First-principles data

Task: estimate the DFT (PBEsol) result for cubic perovskite TlNiF3 (Pm-3m) (remark: not the ground state).
Answer: bulk modulus 89 GPa

Q: What does PET-OMat-S (machine-learned potential) give for tetragonal copper aluminum diselenide (P4_2/m)?
A: The bulk modulus is 11 GPa.
As measured, CuAlSe2 (chalcopyrite, I-42d) has a bulk modulus of 84 GPa.

Task: estimate the r2SCAN meta-GGA result for trigonal Cd2Mg4Se3Te3 (P3m1).
Answer: bulk modulus 44 GPa

Q: What does SevenNet-l3i5 (machine-learned potential) give for tetragonal LiSr2CuO4 (P4/mmm)?
A: The bulk modulus is 81 GPa.

Task: estimate the r2SCAN meta-GGA result for tetragonal TaPt2Al5 (I4/mmm).
Answer: bulk modulus 149 GPa

Q: What does r2SCAN meta-GGA give for cubic TiMn4Mo (F-43m)?
A: The bulk modulus is 267 GPa.

Task: estimate the PET-OMat-S (machine-learned potential) result for MgBePb2P4 (I-4).
Answer: bulk modulus 56 GPa

Q: What does PET-OMat-S (machine-learned potential) give for tetragonal Ti3NbCo2 (P4/mmm)?
A: The bulk modulus is 149 GPa.

Q: What does PET-OMat-S (machine-learned potential) give for Ti2Pt3 (Cmcm)?
A: The bulk modulus is 185 GPa.

Q: What does SevenNet-l3i5 (machine-learned potential) give for monoclinic Sn2Ge3STe4 (C2/m)?
A: The bulk modulus is 42 GPa.

Q: What does r²SCAN+rVV10 give for monoclinic MnGeBr4 (C2/m) (on the lattice of MnGeCl4)?
A: The bulk modulus is 54 GPa.

Task: estimate the PET-OMat-S (machine-learned potential) result for monoclinic HfTaW2C4 (C2/m).
Answer: bulk modulus 308 GPa

Q: What does MACE-MPA-0 (machine-learned potential) give for trigonal Mg4Zn4S7Se (P3m1)?
A: The bulk modulus is 60 GPa.

Task: estimate the r²SCAN+rVV10 result for B1 lead telluride.
Answer: bulk modulus 45 GPa
Measurements on it find a bulk modulus of 40.9 GPa (cubic, 302 K).

Task: estimate the DFT (PBEsol) result for orthorhombic Mg2Cd2ZnSe5 (Imm2).
Answer: bulk modulus 53 GPa

Task: estimate the MACE-MPA-0 (machine-learned potential) result for monoclinic BaSr2MgTe4 (P2/m).
Answer: bulk modulus 35 GPa